Within r²SCAN+rVV10, Ba3SiO (space group Pm-3m) is found to have a formation energy of -1.41 eV per atom. Within r²SCAN+rVV10, Fr3Br2Cl (space group P-3m1) is found to have a hole mass (in the ab plane) of 5.9 m_e and a hole mass (along c) of 6.9 m_e. HfSiTe (space group P4/nmm) was studied in r²SCAN+rVV10, where its permittivity at 633 nm (ε1) equals 8.7 and its permittivity at 633 nm (ε2) equals 9.5. Within r2SCAN, BaCaSn3 (space group Cmce) is found to have a resistivity times mean free path along worst axis of 738 ×10⁻¹⁶ Ω m².